Within MACE-MPA-0+D3(BJ) (machine-learned potential), trigonal Zn4MnS5 in P3m1 (under biaxial strain of -2.4% in the (11-20) plane) is found to have an average volume per atom of 19.3 Å³/atom.